formula	symmetry	case	method	remark	workfunction [eV]
IrSn4	P4/nbm	(100) surface, 6.3 Å film	HSE06 hybrid DFT	-	4.24
ScTiIr	Pnma, orthorhombic	(100) surface, 9.7 Å thick	r2SCAN meta-GGA	-	2.96
NbRhCuIn	F-43m, cubic	(110) surface, 6.7 Å thick	r2SCAN meta-GGA	-	4.45
TiTaNbRh	P4mm, tetragonal	(110) surface, 6.7 Å thick	r2SCAN meta-GGA	-	4.29
Zr2Pt2Ga	C2/c, monoclinic	(010) surface, 8.4 Å thick	HSE12	-	3.65
Fe3Ir8	-	(100) film, about 8 Å thick ({510} on the underlying cubic axes), with Pt for the outermost Ir	DFT (PBEsol)	-	5.20
La2PtSn2	C2/m, monoclinic	(010) surface, 4.6 Å thick	r2SCAN meta-GGA	-	2.94
Pt2AuSn6	P-31m	(10-10) surface, 5.8 Å film	DFT (PBEsol)	-	4.28
FeAsTe	P2_1/c, monoclinic	(001) surface, 11.2 Å thick	N12-SX	-	4.52
D03 Ta3W	-	(110) surface, 6.9 Å thick	MGGAC	-	4.99
Ce2Ni2Sn	Immm, orthorhombic	(010) surface, 11.5 Å thick	DFT (PBEsol)	-	4.01
Ta2Ni3Zn	P6_3/mmc, hexagonal	(10-10) surface, 4.2 Å thick	AM05	-	3.83
ScCo	Pm-3m	(110) surface, 6.5 Å film	DFT (PBEsol)	doubtful	4.02
PtAgBi2	P-3m1, trigonal	(10-10) surface, 11.5 Å thick	HSE06 hybrid DFT	-	4.13
WPd5Cu4	P4/mmm	(110) surface, 5.9 Å film	HISS	-	4.82
Ca8Mg2Rh	C2/m, monoclinic	(001) surface, 20.1 Å thick	r2SCAN+SOC	-	2.87
La3Zn2Al	P4/mmm, tetragonal	(110) surface, 13.0 Å thick	optB88-vdW	-	3.22
Ti2Nb3N5	I4/mmm, tetragonal	(110) surface, 8.6 Å thick	HSE06 hybrid DFT	-	2.76
MgPt2Si2	C2/m, monoclinic	(100) surface, 9.9 Å thick	rVV10	-	4.35
ScAg2Zn	P4mm, tetragonal	(110) surface, 4.7 Å thick	r2SCAN+D3(BJ)	-	3.92
TaWMo	-	(100) thin film, ~13 Å thick, outermost Mo replaced by Co	r2SCAN meta-GGA	-	3.89
Sr8RhAu2	C2/m, monoclinic	(010) surface, 9.6 Å thick	r2SCAN+SOC	-	2.44
RhNi4	I4/mmm, tetragonal	(110) surface, 5.4 Å thick	HSE06 hybrid DFT	doubtful: the run may have ended in a false, metastable or unconverged electronic or spin state	4.40
AgCuZn2	R-3m	(11-20) surface, 5.5 Å film	r2SCAN meta-GGA	-	4.29
IrPd2Sn4	R-3m, rhombohedral	(11-20) surface, 10.5 Å thick	r2SCAN meta-GGA	-	4.62
HfZrNbS6	-	two-dimensional (2D) nanosheet	SG4	-	5.34
PtAl2	-	(311) thin film, ~7 Å thick, outermost Al replaced by Ni	WC	-	4.03
TiMoAl4	-	(001) film, about 12 Å thick ({001} on the underlying tetragonal axes), with Ni for the outermost Ti	r2SCAN meta-GGA	-	4.22
Mg5ZnGa6	Immm, orthorhombic	(001) surface, 19.0 Å thick	DFT-LDA	-	4.06
Ti6MoCu	I4/mmm	(100) surface, 8.6 Å film	SOGGA	-	3.97
SrScP	P4/nmm, tetragonal	(100) surface, 10.4 Å thick	DFT (PBEsol)	-	3.16
Y2NiIn	P4/mmm	(110) surface, 4.8 Å film	DFT (PBEsol)	-	3.23